| Crystal | Symmetry | Theory | Field gradient Vzz (Cu) [×10²¹ V/m²] | Field gradient's asymmetry (Cu) | Quadrupole coupling size (Cu) [MHz] | Highest NQR line (Cu) [MHz] |
|---|---|---|---|---|---|---|
| triclinic Cu1 Dy2 Ge4 O12 | P-1 | r2SCAN+U | -15.1 | 0.02 | 80.4 | 40.2 |